Simulation summary

PBEsol predicts that the band of the bend of OH bonded to Si (mixed with the Si-O stretch of OH bonded to Si; bend of OH bonded to B; the highest in wavenumber of 3 such; 2 modes per cell) at the reacting site before the step B-O-H* + HfCl4 → B-O-HfCl3* + HCl (earlier: BCl3 binds at O-H and loses Cl as HCl, then H2O replaces the grafted group's Cl with OH, releasing HCl (twice)) on low-cristobalite SiO2(101) (single-silanol coverage: 4.9 nm⁻²) (computational cell 1.6 nm² in area) (remark: such values missed their lab check in r2SCAN+rVV10) has an intensity-weighted band center in the harmonic approximation of 986 cm^-1.
DD-r²SCAN gives a vacant Ti site (Va_Ti) in anatase titanium(IV) oxide in I41/amd (total magnetic moment 1 μB for q = -1 and 0 μB for q = -2, metastable configuration at q = -1) (remark: one charge is never the lowest (negative U); the carrier changes its orbital on the way; such barriers missed their lab check, and real ones can be far lower) a classical barrier for electron capture at charge state -1 (configuration-coordinate diagram) of 0.00 eV and a Marcus activation energy for electron capture by the defect in charge state -1 of 0.01 eV.
PBEsol on r²SCAN+rVV10 geometries gives an antipolar o-Hf0.5Zr0.5O2 (010) film (Pbca, freestanding, 6 cation layers thick) (10.0 x 5.2 x 5.1 Å reference cell for hkl, interleaved Hf and Zr planes, top and bottom surfaces each with 2 HF adsorbed per 51 Å² cell) (remark: not checked against measurements; the bare film is only metastable) an average adsorption energy E_ads per HF molecule, referenced to the clean slab (negative if favourable) of -2.476 eV.
r2SCAN gives an extra La atom in densified amorphous SiO2 (charge +2, Fermi level at mid-gap, mean over cells' lowest sites) (remark: not checked against measurements; the glass is a bond-switching model) a solution energy relative to bulk La of -0.87 eV and a solution energy relative to a free La atom of -4.80 eV.